First-principles data

Formula  Symmetry  Case  Functional  Remark  Result
bare cubic TaN(100), distorted  -  Si atom (bonded to 3 H and N, and to N of the surface) of intact adsorbed SiH3(NiPr2), coverage 0.65 per nm²  RPBE ΔSCF on r2SCAN+rVV10 geometries  its lab check passed, but had no case like this; the thin slab distorts; the surface is metastable, as it has a lower form; the slab is probably too thin, so it may be 0.4 eV off; at best metastable, as a reacted form is lower  Si 2p3/2 BE (vs. EF, one-point calibration to experiment) 101.68 eV
Al,W co-doped antipolar orthorhombic Pbca Hf0.5Zr0.5O2 with 6.25% Al and 3.12% W on the cation sites  -  stress-free, one quasi-random Zr15Hf14Al2WO64 cell  r2SCAN+rVV10  not checked against measurements  energy relative to the polar o-phase (Pca2_1) 1.0 meV per formula unit
reaction Cu(hfac)(cod)* → Cu(cyclo[CH2CH2CHCHCH2CHCHCH])(hfac)* + H* on Al-terminated θ-CuAl2(001) precovered with 21.9 Cu per nm²  -  1.83 nm² cell, cod: 1,5-cyclooctadiene, hfac: hexafluoroacetylacetonate  harmonic transition-state theory on RPBE//rev-vdW-DF2  the surface itself rearranges; the layer rearranges into a lower form than its reference; an adsorbed state may be short-lived; it may split as it lands; the barrier may be far too high, as the path may not begin at the reactant's lowest pose; counts from the reactant's rearranged layer; the top may be too high, as its layer is in a higher form than the reactant's; the layer is metastable; may be too fast, as any rise to the separated fragments isn't counted; the reactant is unbound in this method, so this means little  log10(kf/s⁻¹) at 200 °C 3.7; log10(kf/s⁻¹) at 300 °C 5.2; log10(kf/s⁻¹) at 400 °C 6.3
cubic diamond (C)  -  substitutional Ir dopant, net spin 0 μB at charge +1 and 1 μB at charge 0  DD-r2SCAN  such values missed their lab check  free-to-bound emission linewidth at 0 K (electron capture in charge state +1) 0.20 eV; emission bandwidth at 0 K for hole capture by a center of charge 0 0.24 eV
cubic Rh  Fm-3m, no. 225  cleavage along a (111) plane decorated with H interstitials, 15.99 H per nm² or 1 per primitive cell of the plane, neutral cell, cut between atomic planes 2.19 Å apart  r²SCAN  -  cleavage stress σ at an opening of 0.25 Å (unrelaxed) 22.3 GPa; cleavage stress σ at an opening of 0.45 Å (unrelaxed) 25.3 GPa; cleavage stress σ at an opening of 0.65 Å (unrelaxed) 23.0 GPa; cleavage stress σ at an opening of 0.9 Å (unrelaxed) 17.6 GPa; cleavage stress σ at an opening of 1.4 Å (unrelaxed) 8.55 GPa; cleavage stress σ at an opening of 2.2 Å (unrelaxed) 2.78 GPa
amorphous phase of In-Ga-Zn-O with 1:3:6 cation stoichiometry  -  O atom (neighbours Ga at 1.90 Å (which has 5 O), Zn at 1.91 Å (3 O), Zn at 2.08 Å (5 O), In at 2.63 Å (7 O); 2.97 Å from the defect) at interstitial H (charge -1; as H on metal; nearest metals Zn at 1.6 Å, Zn at 1.8 Å, Ga at 2.5 Å, Zn at 3.1 Å and In at 3.2 Å)  HSE06 ΔSCF on r2SCAN geometries  not checked against measurements; a learned potential made the glass; usually not the lowest form at this charge; without the cell's charged background, about 0.2 eV higher per unit of positive charge  ΔBE(O 1s) relative to the O mean in the defect-free film -0.82 eV
pristine Ru(10-10)  -  ordered monolayer of the carboxylic acid C9H18O2 (R-COOH → RCOO* + ½ H2, R = octyl), 4.36 molecules per nm², 1 per cell  optB88-vdW on rev-vdW-DF2 geometries  not checked against measurements  energy change per molecule on reaction of the gas with the uncoated surface (negative if energy is released) -2.79 eV
Ti2AlN  P63/mmc  Cd on Ti's site  r²SCAN  -  Cd Bader charge -0.39 e; atomic magnetic moment of cadmium 0 Bohr magnetons; relaxation volume ΔV_rel 7.0 Å3; d_min(Cd-N) 2.53 Å; d_min(Cd-Al) 2.64 Å; d_min(Cd-Ti) 3.03 Å